Formula & Functional & Work per unit area to separate the interface into two free surfaces [J/m^2] & Smallest cross-interface atomic separation [Å] & Interface dipole (ID) [eV] \\
\hline
F-43m Li2AgSb(110) on F-43m GaAs(110) & r²SCAN+rVV10 & 0.739 & 2.54 & -0.432 \\
ZnGa$_2$Se$_4$(001)/LaSF(001) junction & r²SCAN+rVV10 & 1.02 & 2.37 & 1.11 \\